Crystal	Symmetry	Method	Result	experimental value
barium titanate (BaTiO3)	No. 217	DFT (r2SCAN)	static relative permittivity 54.4	BaTiO3 (P4mm): static permittivity 1700 (poled ceramic)
indium sulfide (In2S3)	No. 206	r2SCAN+rVV10	theoretical minimum vertical gap between the valence and conduction bands 1.34 eV	In2S3 (β, tetragonal, spinel type, I41/amd): smallest direct gap 2.03 eV
Zr5SiBi3	No. 193	PBEsol, quasi-harmonic to first order	average linear thermal expansion coefficient at 300 K (PBEsol) 10.3 ppm/K; mean linear CTE (300–1000 K, PBEsol) 10.8 ppm/K; mode-averaged Grüneisen parameter at 300 K calculated with the PBEsol functional 1.85; PBEsol temperature derivative of pressure at constant volume at 300 K 3.42 MPa/K	-
Ni2BH	I4/mcm	DFT (r2SCAN)	formation enthalpy -0.10 eV/atom	-
K3Sb2	No. 12	r2SCAN+rVV10	atomic volume 41.6 Å^3/atom	-
BaInBi	No. 164	hybrid DFT (HSE06)	theoretical VBM–CBM gap 0.00 eV	-
K2TlTe6	No. 44	r2SCAN+rVV10	total solar absorptance of a smooth, flat surface 45 %; −ε1/ε2 at 633 nm 1.48; R at 633 nm 60 %; T_vis (daylight, 10 nm thick film) 55 %; reflectance difference between polarizations at 633 nm 64 points	-
CsBS2	No. 140	DFT (r2SCAN)	high-frequency dielectric constant 2.97	-